DFT results

With spin-polarised G₀W₀@HSE06, we obtain for the titanium vanadium oxide Ti2VO4 [Fdd2] a margin from the conduction edge up to the lowest empty d level by G0W0 from HSE06 of 0.00 eV.
With r2SCAN+DMFT at 600 K with a fixed double counting, paramagnetic, we obtain for Mn5Co3 [P4/mmm] (double counting: fixed, bands: r2scan, kelvin: 600) a paramagnet's gap by DMFT of 0.0 eV, a paramagnet's largest lasting local moment along one axis by DMFT of 3.25 μB and a largest instantaneous local moment along one axis by DMFT of 3.48 μB.
With PBEsol, we obtain for the zirconium germanide Zr2Ge [I4/mcm] (compare: mixture) a volume in PBEsol of 19.43 Å³ per atom and a formation energy in PBEsol of -0.809 eV per atom.
Calculations on a (10-11)-oriented Er5Ge3N surface [P63/mcm] with r2SCAN+rVV10 yield a surface energy of 1.61 J/m2.
Calculations on half-Heusler ZrPtSn with r2SCAN, for one domain at 0 K yield a size of the longitudinal piezoelectric coefficient d along c of 0.0 pC/N.
Calculations on NiAs2 (nickel diarsenide) [C2/c] with HSE06 yield a calculated least direct gap of 1.31 eV, a density of 6.54 g/cm³ and an energy above competing phases of 20 meV/atom. In the lab, NiAs2 (rammelsbergite, Pnnm) shows a density of 7.091 g/cm³ (300 K). In the lab, NiAs2 (β, rammelsbergite, marcasite type, Pnnm) shows a band gap of 0.05 eV (ceramic, approximate thermal gap from 400-500 K data, sintered sample, resistivity versus temperature).
With r2SCAN, we obtain for intermetallic FeGaAl [I4mm] a volume of 12.9 Å³/atom.
Calculations on the (01-12) surface of La2Fe2Co15 [R-3m] with r2SCAN yield a surface energy of 1.94 J/m2.
With r2SCAN+rVV10, we obtain for Cd2SiTe4 [I-42m] a calculated band gap of 1.87 eV.
With an optimally tuned hybrid with spin-orbit coupling and HSE06's permittivity, we obtain for Ag3PO4 (silver phosphate) [P-3m1] (permittivity: HSE06) a calculated band gap of 2.63 eV.
With r2SCAN+rVV10, we obtain for the rubidium barium chloride Rb2BaCl6 [P-1] an energy of formation of -2.06 eV/atom.
With r2SCAN, we obtain for a (100) slab of strontium zirconium oxide Sr6ZrO8 [Fm-3m] a surface energy of 0.66 J/m2.
Calculations on the manganese iron niobium oxide MnFeNb4O12 [P21212] with derived from the RPA on the spins' coupling (on r2SCAN+U's orbitals) (remark: too small to rank the orders) yield a lead of the best antiparallel order over parallel spins by the RPA of 1.8 meV per magnetic atom.
Calculations on chalcopyrite TlCuSe2 with the RPA on a second structure type (on r2SCAN's orbitals) yield a relative energy of the α-NaFeO2-type form by the RPA of 90 meV per atom and an absolute RPA energy difference from the α-NaFeO2-type form of 90 meV per atom.
With r2SCAN, we obtain for GaSiO3 [P21] a volume of 14.9 Å³/atom.
With r2SCAN, we obtain for ordered Sn0.5Ge0.5O2 [P2/c] a bulk modulus of 228 GPa.